Computed values

Formula  Symmetry  System  Functional  Result
magnesium fluorosulfate  P$\bar{3}$, No. 147  temperature: 300 K  r²SCAN+rVV10  percent 4-phonon contribution to τ⁻¹ of heat-carrying phonons 13; percentage of κ$_{lat}$ carried by phonon coherences 9
MgFeP4O12  C2/c  at 600 K  r²SCAN+U  percent 4-phonon contribution to τ⁻¹ of heat-carrying phonons 29; percentage of κ$_{lat}$ carried by phonon coherences 41
BaSCNCl  P2$_{1}$/m, No. 11  temperature: 300 K  DFT (r2SCAN)  percent 4-phonon contribution to τ⁻¹ of heat-carrying phonons 9; percentage of κ$_{lat}$ carried by phonon coherences 8
bradleyite (Na$_{3}$MgCO$_{7}$P)  -  temperature: 300 K  DFT (r2SCAN)  percent 4-phonon contribution to τ⁻¹ of heat-carrying phonons 15; percentage of κ$_{lat}$ carried by phonon coherences 27
low cristobalite (silicon(IV) oxide)  -  temperature: 300 K  DFT (r2SCAN)  percent 4-phonon contribution to τ⁻¹ of heat-carrying phonons 8; percentage of κ$_{lat}$ carried by phonon coherences 8
beta-dilithium sulfate  P2$_{1}$/c, No. 14  temperature: 300 K  DFT (r2SCAN)  percent 4-phonon contribution to τ⁻¹ of heat-carrying phonons 16; percentage of κ$_{lat}$ carried by phonon coherences 7
moskvinite-(Y) (YNa$_{2}$KSi$_{6}$O$_{15}$)  -  temperature: 600 K  DFT (r2SCAN)  percent 4-phonon contribution to τ⁻¹ of heat-carrying phonons 31
Ca$_{3}$PI$_{3}$  I4$_{1}$32, No. 214  temperature: 300 K  r²SCAN+rVV10  percent 4-phonon contribution to τ⁻¹ of heat-carrying phonons 6; percentage of κ$_{lat}$ carried by phonon coherences 12
WMgSrBaO$_{6}$  F$\bar{4}$3m, No. 216  temperature: 300 K  DFT (r2SCAN)  percent 4-phonon contribution to τ⁻¹ of heat-carrying phonons 29; percentage of κ$_{lat}$ carried by phonon coherences 22
AuK$_{2}$PO$_{4}$  P2$_{1}$/m, No. 11  temperature: 300 K  DFT (r2SCAN)  percent 4-phonon contribution to τ⁻¹ of heat-carrying phonons 13; percentage of κ$_{lat}$ carried by phonon coherences 18
potassium beryllium phosphate  Pna2$_{1}$, No. 33  temperature: 300 K  DFT (r2SCAN)  percent 4-phonon contribution to τ⁻¹ of heat-carrying phonons 16; percentage of κ$_{lat}$ carried by phonon coherences 26
Zn4B6O12S  I-43m  at 300 K  DFT (r2SCAN)  percent 4-phonon contribution to τ⁻¹ of heat-carrying phonons 4; percentage of κ$_{lat}$ carried by phonon coherences 2
Mg$_{2}$BaSi$_{2}$O$_{7}$  C2/c, No. 15  temperature: 300 K  DFT (r2SCAN)  percent 4-phonon contribution to τ⁻¹ of heat-carrying phonons 24
moganite-type aluminium orthophosphate  -  temperature: 600 K  DFT (r2SCAN)  percent 4-phonon contribution to τ⁻¹ of heat-carrying phonons 11; percentage of κ$_{lat}$ carried by phonon coherences 28
alpha-gallium(III) phosphate  P3$_{1}$21, No. 152  temperature: 600 K  DFT (r2SCAN)  percent 4-phonon contribution to τ⁻¹ of heat-carrying phonons 10; percentage of κ$_{lat}$ carried by phonon coherences 18
silver(II) sulphate  P$\bar{1}$, No. 2  temperature: 300 K  DFT (r2SCAN)  percent 4-phonon contribution to τ⁻¹ of heat-carrying phonons 14; percentage of κ$_{lat}$ carried by phonon coherences 7